Computed values

Compound, Symmetry, Theory, Result
rhombohedral intermetallic Y3Mg8, No. 166, r²SCAN, ρλ product along the least favorable axis 23.9 ×10⁻¹⁶ Ω m²
orthorhombic Ag3PdF6 (silver palladium fluoride), No. 69, r2SCAN shifted to the HSE06 gap, refractive index at 589 nm for light polarized along a 1.98; nb(589 nm) 3.72; RI at 589 nm (along c) 1.89